r²SCAN predicts that a Zr$_{\mathrm{Sn}}^{0}$ center in Ba$_2$O$_6$SnZr [Fm$\bar{3}$m, #225] (relative to the pure elements, supercell of 40 atoms) has a defect formation energy of -5.39 eV.
HSE06 predicts that Cs3RbS2 [P-4m2] has a theoretical widest gap near the Fermi level of 2.772 eV and a theoretical gap between filled and empty levels of 2.772 eV.
TASK predicts that a Mg$_{\mathrm{Na}}$ center in tugtupite (AlBeClNa$_4$O$_{12}$Si$_4$) (sublattice concentration 1/8) has a theoretical widest gap near the Fermi level of 7.073 eV and a theoretical gap between filled and empty levels of 0.000 eV.
rVV10 predicts that a free-standing 2D crystal of ordered Hf$_{0.5}$Zr$_{0.5}$SSe [Pm, #6] (1-layer) has an ionization energy of 5.92 eV.
r²SCAN gives a Cd$_2$SeTe$_2$Zn(010) slab [Cmc2$_1$, #36] (t$_{film}$ = 7.6 Å) an electron affinity of 3.79 eV.
PBEsol predicts that Cl$_6$MnSnTl$_2$ [R$\bar{3}$, #148] (remark: not the ground state) has a largest spin moment on one atom of 4.367 μB.
PET-OMAD-S (machine-learned potential) predicts that PtAu2Zn [P4mm] has a shear modulus (Hill average) of 30.33 GPa, a Young's modulus (Hill average) of 85.85 GPa, an elastic constant C11 of 217.6 GPa, an elastic constant C12 of 135.5 GPa, an elastic constant C13 of 160.4 GPa and an elastic constant C33 of 178.0 GPa.
HSE06 predicts that a neutral O interstitial in BaZnO2 [Cmcm] (32-atom cell, from the pure elements) (remark: doubtful: it includes the strain energy of another functional's geometry) has a defect formation energy of 0.50 eV.
PBEsol predicts that Fe$_{12}$GaGe$_3$ [Imm2, #44] has an energy of formation of -0.13 eV/atom.
HSE06 gives a Co$_4$NiPd(010) slab [Amm2, #38] (t$_{film}$ = 5.1 Å) (remark: doubtful) a work function of 4.30 eV.
Stillinger-Weber (force field) predicts that ordered Cd$_{0.25}$Hg$_{0.75}$Se$_{0.25}$S$_{0.75}$ [R3m, #160] has a transverse speed of sound in a polycrystal of 1.915 km/s and an elastic Debye temperature of 216.0 K.
PET-OMAD-S (machine-learned potential) gives W substituting for Ta in HfTaC2 [R-3m] (1 in 7) a substitution energy of 1.64 eV.
HSE06+D3 predicts that a free-standing 2D crystal of bismuth diselenide [C2/m, #12] (2 layers thick) has a mean distance to the nearest neighbour of 2.557 Å, a height between the outermost atoms of 8.309 Å and a mean spacing of the layers of 5.099 Å.
TM predicts that a Pb$_{\mathrm{Ga}}$ center in chromium gallium carbide MAX phase (x_Pb = 12.5%) (remark: doubtful) has a density of states within about 0.4 eV of the Fermi level of 0.741 states/eV per atom, a spin polarisation near the Fermi level of 8.49 %, a net spin moment of the cell of 4.637 μB and a largest spin moment on one atom of 1.555 μB.
PBEsol predicts that Pt$_3$Si [C2/m, #12] has a density of states within about 0.4 eV of the Fermi level of 0.335 states/eV per atom.
r²SCAN gives molybdenum mononitride [P6$_3$/mmc, #194] a density of states within about 0.4 eV of the Fermi level of 0.400 states/eV per atom.